First-principles data

| Crystal | Space group | Case | Functional | Remark | Result |
|---|---|---|---|---|---|
| tetragonal Pt₆TaV | No. 123 | neutral Ta(Pt) center (next to 8 Pt and 4 V), 32-atom cell | r2SCAN | - | maximum site-projected spin moment 2.158 μB |
| monoclinic AsPd₂Te | No. 14 | (010)-oriented surface, 6.4 Å film | PBEsol | - | electronic density of states near the Fermi level (within about 0.2 eV) 0.610 states/eV per atom |
| monoclinic Au₄Ca₃Ge₂ | No. 12 | (110)-oriented surface, 8.2 Å film | WC | - | electronic density of states near the Fermi level (within about 0.2 eV) 0.421 states/eV per atom |
| Na2YScSe4 | P2/m | neutral Sc vacancy, 32-atom cell | PBEsol | doubtful: the moment doesn't fit the electron count, so bands are partly filled on this k-mesh | total spin magnetic moment of the cell 0.697 μB; maximum site-projected spin moment 0.060 μB |
| rhombohedral Mg₂Pt₃Sc₂ | No. 166 | neutral Sc(Pt) center (14-fold site), 49-atom cell, from the pure elements | r2SCAN-L | doubtful: it includes the strain energy of another functional's geometry | formation energy E_f 2.09 eV |
| tetragonal AlCu₂InSe₄ | No. 121 | (100)-oriented surface, 8.5 Å film | PBEsol | - | mean NN distance 2.399 Å; slab thickness between the outermost nuclei 8.171 Å; minimum nearest-neighbour distance 2.299 Å |
| hexagonal CoCu₂Ni | No. 187 | (112̄0)-oriented surface, 3.7 Å film | HSE06 | doubtful: the cells may be in different spin or electronic states, so their differences needn't come from the stated change | net magnetic moment μ 0.72 μB per atom |
| 2H-copper(I) aluminate | - | Pb(Al) center, 25% Pb | HSE06 | - | calculated maximum gap around the Fermi energy 0.708 eV; calculated HOMO-LUMO gap 0.000 eV |
| V2PtNi8 | C2/m | - | PBEsol | - | minimum nearest-neighbour distance 2.421 Å |
| Ti3NbAl6Pt6 | Pmm2 | - | PBEsol | - | mean atomic volume 15.2 Å³/atom |
| PtGaGe | F-43m | (110) surface, 10.5 Å film | HSE12s+SOC | doubtful: it includes the strain energy of another functional's geometry | specific surface energy 1.14 J/m^2 |
| Li4OBr2 | I4/mmm | (100) surface, 5.8 Å film | HSE12s | - | electron affinity 1.77 eV |
| rhombohedral Al₄C₆HfZr₂ | No. 160 | In(Al) center (site 2 of 4), 1 in 16 | r2SCAN | - | electronic density of states near the Fermi level (within about 0.4 eV) 0.132 states/eV per atom |
| monoclinic SbSe₄Y₅ | No. 12 | Br(Se) center (site 2 of 2), 1 in 20 | PBEsol | doubtful | substitution energy 1.47 eV |
| Ba4Ir2O9 | P-3m1 | Br substituting for O (5-fold site), 1 in 18 | MACE-MPA-0 (machine-learned potential) | - | substitution energy 1.11 eV |
| triclinic Cd₃Hg₃Se₂Te₄ | No. 1 | neutral Hᵢ center, 24-atom cell, from the pure elements | r2SCAN | - | formation energy E_f 1.16 eV |
| RbLiTe | P4/nmm | Ba substituting for Rb, 1 in 16 | r2SCAN | - | substitution energy 0.67 eV |
| monoclinic As₃Ga₇Sb₄ | No. 8 | neutral Sb(Ga) center (site 4 of 7), 42-atom cell | PBEsol | doubtful | total spin magnetic moment of the cell 0.250 μB; maximum site-projected spin moment 0.039 μB |
| tetragonal Al₅CoNi₃Pt | No. 99 | Hg(Al) center (site 5 of 5), 1 in 20 | rVV10 | - | electronic density of states near the Fermi level (within about 0.4 eV) 0.477 states/eV per atom |
| monoclinic InS₂Sc₄Se | No. 10 | - | PBEsol | - | mean atomic volume 19.3 Å³/atom |
| trigonal As₃In₈P₄Sb | No. 156 | neutral Sb(P) center (site 3 of 4), 48-atom cell | r2SCAN | - | average nearest-neighbor outward relaxation at the defect site 0.198 Å; largest displacement magnitude among host-lattice atoms 0.205 Å |
| tetragonal Au₄Ge₃Sr₂Zn | No. 115 | neutral Cᵢ center, 30-atom cell | r2SCAN | - | largest displacement magnitude among host-lattice atoms 0.525 Å |
| monoclinic BrClHTl | No. 8 | (010)-oriented surface, 7.5 Å film | HISS | - | valence band maximum below the vacuum level 6.94 eV |
| tetragonal AlAu₄Y₅ | No. 123 | - | r2SCAN | - | electronic density of states near the Fermi level (within about 0.2 eV) 0.512 states/eV per atom |